First-principles data

Crystal, Space group, Case, Functional, Ground-state q_Bader(Zr) [e]
monoclinic HfO₂, P2₁/c, "La on the Hf site complexed with Zr on the Hf site, charge -1, atom: Zr with 7 O at 1.97 to 2.26 Å, part of the defect", r2SCAN, 2.64